First-principles data

crystal, symmetry, case, method, remark, result
CaLa9Y2, P4/mmm, "neutral Y vacancy, 24-atom cell, from the pure elements", TM, doubtful: it includes the strain energy of another functional's geometry, energy of formation 1.87 eV
TaCoSi, F-43m, "V substituting for Ta, 1 in 8", r2SCAN, -, "cell parameter a 5.569 angstrom; doped-site bond distance d_avg, averaged over the 4 nearest neighbours 2.361 angstrom; atomic volume change ΔΩ/Ω_0 -1.249 %"